{"formula": "orthorhombic BaAuCmSe₃", "sg": "Cmcm", "xc": "r2SCAN+rVV10", "sizes of spin moments (with spin-orbit coupling, Cm) [μB]": 6.57}
{"formula": "rhombohedral Cs₄Y₃UTe₈", "sg": "R-3m", "xc": "r2SCAN+rVV10", "sizes of spin moments (with spin-orbit coupling, U) [μB]": 2.67, "net spin moment (with spin-orbit coupling) [μB per formula unit]": 2.89}
{"formula": "monoclinic Tl₂PbNpCl₈", "sg": "P2/m", "xc": "r2SCAN+U", "sizes of spin moments (with spin-orbit coupling, Np) [μB]": 2.72, "net spin moment (with spin-orbit coupling) [μB per formula unit]": 2.88}
{"formula": "tetragonal Ni₂RuPt", "sg": "I-4m2", "xc": "r²SCAN", "sizes of spin moments (with spin-orbit coupling, Ru) [μB]": 0.47, "net spin moment (with spin-orbit coupling) [μB per formula unit]": 1.30}
{"formula": "monoclinic K₃Y₂PuS₆", "sg": "C2/m", "xc": "r2SCAN+rVV10", "sizes of spin moments (with spin-orbit coupling, Pu) [μB]": 4.55, "net spin moment (with spin-orbit coupling) [μB per formula unit]": 4.86}
{"formula": "cubic MnCoIrAl", "sg": "F-43m", "xc": "r²SCAN", "sizes of spin moments (with spin-orbit coupling, Mn) [μB]": 3.54, "sizes of spin moments (with spin-orbit coupling, Co) [μB]": 1.45}
{"formula": "tetragonal Li₂CeNpF₈", "sg": "I-4", "xc": "r2SCAN+U", "sizes of spin moments (with spin-orbit coupling, Ce) [μB]": 0.94, "sizes of spin moments (with spin-orbit coupling, Np) [μB]": 3.36}
{"formula": "trigonal NaYPuBr₆", "sg": "P-31c", "xc": "r2SCAN+U", "sizes of spin moments (with spin-orbit coupling, Pu) [μB]": 5.35, "net spin moment (with spin-orbit coupling) [μB per formula unit]": 5.86}